magnesium zinc oxide (MgZn3O4) (No. 8), (100) biaxial strain, ε = -3% / rigid-ion Morse (force field) / energy relative to the unstrained cell 12.84 meV/atom / mean in-plane stress, positive in tension -6.146 GPa